{"formula": "triclinic Ga₄Al₆P₅Sb₅", "sg": "No. 1", "case": "neutral V_Al (site 4 of 6), pure-element reservoirs, 40-atom supercell", "xc": "TM", "remark": "doubtful: it includes the strain energy of another functional's geometry", "formation energy [eV]": 2.04}
{"formula": "hexagonal Ba₃Al₅", "sg": "No. 194", "case": "neutral V_Al (10-fold site), aluminum-rich, 32 atoms/cell", "xc": "vdW-DF-cx", "remark": "doubtful: it includes the strain energy of another functional's geometry", "formation energy [eV]": 1.82}
{"formula": "ZnAl2SeTe3", "sg": "P1", "case": "neutral Se-on-Al antisite (site 1 of 2), 35-atom cell, from the pure elements", "xc": "r²SCAN", "formation energy [eV]": 3.33}
{"formula": "Li2MgSi", "sg": "F-43m", "case": "neutral Mg vacancy, 64-atom cell, from the pure elements", "xc": "r²SCAN", "remark": "doubtful", "formation energy [eV]": -0.70}
{"formula": "hexagonal BaSr₂Ag₆", "sg": "No. 191", "case": "neutral Ba_Sr, pure-element reservoirs, 27-atom supercell", "xc": "r²SCAN+D4", "remark": "doubtful: it includes the strain energy of another functional's geometry", "formation energy [eV]": -0.10}
{"formula": "Ga5AlP4Sb2", "sg": "Pmm2", "case": "neutral Al vacancy, 48-atom cell, from the pure elements", "xc": "LDA", "remark": "doubtful: it includes the strain energy of another functional's geometry", "formation energy [eV]": 4.35}
{"formula": "tetragonal Ti₂CuSn", "sg": "No. 123", "case": "neutral Ti_Sn, pure-element reservoirs, 32-atom supercell", "xc": "SOGGA11", "remark": "doubtful: it includes the strain energy of another functional's geometry", "formation energy [eV]": 1.60}
{"formula": "monoclinic In₃GaS₄", "sg": "No. 6", "case": "neutral V_In (site 1 of 3), pure-element reservoirs, 32-atom supercell", "xc": "HSE06", "remark": "doubtful: it includes the strain energy of another functional's geometry", "formation energy [eV]": 3.88}